Calculated properties

PET-OMat-S (machine-learned potential) run on Pt2Ni2Si3Ge [I4mm, No. 107] finished: polycrystalline shear modulus in the Voigt-Reuss-Hill approximation = 51.44 GPa, Young's modulus (Voigt–Reuss–Hill average) = 139.2 GPa, highest Γ-point phonon frequency of the simulation cell = 410.8 1/cm, ΔH_mix relative to PtNiSi2 (P4mm) and PtNiGe2 (P4mm) = 7.030 meV atom⁻¹
SevenNet-0+D3(BJ) (machine-learned potential) run on SrTeO3 (strontium tellurite) [P21/m, No. 11] finished: polycrystalline shear modulus in the Voigt-Reuss-Hill approximation = 20.47 GPa, Young's modulus (Voigt–Reuss–Hill average) = 53.19 GPa, highest Γ-point phonon frequency of the simulation cell = 713.9 1/cm, Hill-averaged Poisson ratio = 0.299, longitudinal sound velocity vl (polycrystalline) = 3.656 km/s, speed of sound (shear waves, polycrystal) = 1.956 km/s
SevenNet-l3i5 (machine-learned potential) run on BaSrNb2O6 [Fm-3m, No. 225] finished: polycrystalline shear modulus in the Voigt-Reuss-Hill approximation = 74.18 GPa, Young's modulus (Voigt–Reuss–Hill average) = 194.1 GPa, highest Γ-point phonon frequency of the simulation cell = 648.3 1/cm, ΔH_mix relative to SrNbO3 (Pm-3m) and BaNbO3 (Pm-3m) = 3.176 meV atom⁻¹, Hill-averaged Poisson ratio = 0.309, longitudinal sound velocity vl (polycrystalline) = 6.685 km/s
PET-MAD-S 1.6 (machine-learned potential) run on Al2B4P5N [Cm] finished: polycrystalline shear modulus in the Voigt-Reuss-Hill approximation = 113.4 GPa, Young's modulus (Voigt–Reuss–Hill average) = 273.3 GPa, highest Γ-point phonon frequency of the simulation cell = 804.8 1/cm, ΔH_mix relative to Al6P5N (P31m) and B6P5N (P31m) = 95.17 meV atom⁻¹, Hill-averaged Poisson ratio = 0.205, estimated Vickers hardness (empirical correlation) = 17.13 GPa
DFT (PBE) run on Cd4TeSe3 [P-43m] finished: polycrystalline shear modulus in the Voigt-Reuss-Hill approximation = 14.52 GPa, Young's modulus (Voigt–Reuss–Hill average) = 39.12 GPa, ΔH_mix relative to CdTe (F-43m) and CdSe (F-43m) = 10.39 meV atom⁻¹, Hill-averaged Poisson ratio = 0.347, longitudinal sound velocity vl (polycrystalline) = 3.392 km/s, speed of sound (shear waves, polycrystal) = 1.641 km/s
SevenNet-l3i5+D3(BJ) (machine-learned potential) run on Hf3ZrN4Cl4 [Cm, No. 8] finished: polycrystalline shear modulus in the Voigt-Reuss-Hill approximation = 27.00 GPa, Young's modulus (Voigt–Reuss–Hill average) = 70.21 GPa, Hill-averaged Poisson ratio = 0.300
DFT (PBEsol) run on AlIn2GaP4 [Pm] finished: polycrystalline shear modulus in the Voigt-Reuss-Hill approximation = 38.65 GPa, Young's modulus (Voigt–Reuss–Hill average) = 99.06 GPa, ΔH_mix relative to In3GaP4 (Pm) and Al3GaP4 (Pm) = -2.238 meV atom⁻¹, Hill-averaged Poisson ratio = 0.282, estimated Vickers hardness (empirical correlation) = 5.836 GPa, longitudinal sound velocity vl (polycrystalline) = 5.554 km/s
DFT (PBEsol) run on YScN2 [P4/mmm] finished: polycrystalline shear modulus in the Voigt-Reuss-Hill approximation = 138.8 GPa, Young's modulus (Voigt–Reuss–Hill average) = 331.4 GPa, Hill-averaged Poisson ratio = 0.193, longitudinal sound velocity vl (polycrystalline) = 8.367 km/s, speed of sound (shear waves, polycrystal) = 5.159 km/s, ΘD (elastic) = 722.8 K